DFT results

Within EAM (force field), Cu5CoPt2Ni6 in Cm is found to have a bulk elastic modulus of 162 GPa.
Within rVV10, Mo3ReS6Te2 in Pmm2 is found to have a bulk elastic modulus of 48 GPa.
SrRuSi3 in I4mm was studied in PBEsol, where its bulk elastic modulus equals 107 GPa.
Within SevenNet-0 (machine-learned potential), Ca2Mg2Cu in R-3m is found to have a bulk elastic modulus of 33 GPa.
Within PBEsol, Ta4W5Mo in P4/mmm is found to have a bulk elastic modulus of 272 GPa.
Ni5Si in Cmmm was studied in PET-OMat-S (machine-learned potential), where its bulk elastic modulus equals 208 GPa.
VCr5Pd2 in P-4m2 was studied in PBEsol, where its bulk elastic modulus equals 248 GPa.
ScTiSnN in P6_3mc was studied in PBEsol, where its bulk elastic modulus equals 136 GPa.
GaAlTe3 in Cc was studied in PET-OMat-S (machine-learned potential), where its bulk elastic modulus equals 22 GPa.
Y2S2Te in Immm was studied in r²SCAN, where its bulk elastic modulus equals 51 GPa.
Within PBEsol, MnCoAlB2 in Amm2 is found to have a bulk elastic modulus of 233 GPa.
Y2PtGa2 in C2/m was studied in PBEsol, where its bulk elastic modulus equals 95 GPa.
Fe8Pt in I4/mmm was studied in EAM (force field), where its bulk elastic modulus equals 195 GPa.
Within r²SCAN, AcLaTl2Te2Se2 in P2/m is found to have a bulk elastic modulus of 31 GPa.
Within PBEsol+SOC, TiAgAl2 in I-4m2 is found to have a bulk elastic modulus of 114 GPa.
Mn2ZrGe2 in I4/mmm was studied in PBEsol, where its bulk elastic modulus equals 160 GPa.
Within PBEsol, Nb3Co in Pm-3n is found to have a bulk elastic modulus of 208 GPa.
Within rVV10, TaGaOCl4 in C2 is found to have a bulk elastic modulus of 26 GPa.
Hf4Ta3C7 in C2/m was studied in PET-MAD-S 1.6 (machine-learned potential), where its bulk elastic modulus equals 234 GPa.
Within MACE-MPA-0 (machine-learned potential), Ge2Si2C in Cm is found to have a bulk elastic modulus of 105 GPa.
Hf3ZrSe5Te3 in Cm was studied in rVV10, where its bulk elastic modulus equals 30 GPa.
Within SevenNet-0 (machine-learned potential), WPt3Ni in C2/c is found to have a bulk elastic modulus of 242 GPa.
Within r²SCAN, MgZnPt6 in Fm-3m is found to have a bulk elastic modulus of 221 GPa.
TaNb3N5 in Cm was studied in PET-MAD-S 1.6 (machine-learned potential), where its bulk elastic modulus equals 260 GPa.